Calculations on Ag substituting for Ti at the (113) twin boundary in C54 TiSi2 (2.79 solute atoms per nm², with a the shortest axis and c the longest) with r2SCAN yield a shortest silver-silicon distance of 2.53 Å, a shortest silver-titanium distance of 3.10 Å, an Ag solute Bader net charge of -0.41 e and a change in grain boundary normal expansion with respect to the clean boundary of 0.10 Å.